| formula | symmetry | method | remark | energy of formation [eV/atom] |
|---|---|---|---|---|
| trigonal ordered Rb0.5Cs2.5P | #156 | DFT-LDA | doubtful: it includes the strain energy of another functional's geometry | -0.24 |
| monoclinic Mg2CoZn2Ag | #12 | HSE | - | 0.06 |
| trigonal In2Bi2Se5 | #164 | BEEF-vdW | - | -0.41 |
| Sn3PbF4Br4 | Cm | SOGGA | doubtful: it includes the strain energy of another functional's geometry | -1.57 |
| rhombohedral Hf3Si3N8 | #166 | HSE | - | -1.08 |
| tetragonal MoNi4 | #87 | MACE-MPA-0 (machine-learned potential) | - | -0.08 |
| AgSn2 | R-3m | GGA-PBEsol | - | 0.00 |
| rhombohedral AgBa2TlI6 | #146 | GGA-PBEsol | - | -1.37 |
| trigonal ordered VMoS0.5Se3.5 | #156 | r2SCAN+rVV10 | - | -0.84 |
| RbK3Na2Sb2 | P3m1 | MACE-MPA-0 (machine-learned potential) | - | -0.43 |
| orthorhombic Ba2ZnSi | #38 | HSE | doubtful: it includes the strain energy of another functional's geometry | -0.29 |
| monoclinic SrCa2Tl2As4 | #12 | GGA-PBEsol | - | -0.62 |
| trigonal RbCaSbCl6 | #149 | MS-B86bl | - | -1.62 |
| monoclinic BaPbTi3O8 | #8 | DFT-LDA | doubtful: it includes the strain energy of another functional's geometry | -3.07 |
| monoclinic TiHfTaGe6 | #3 | HSE | - | -0.40 |
| trigonal SrAg2S2 | #164 | DFT-LDA | - | -0.98 |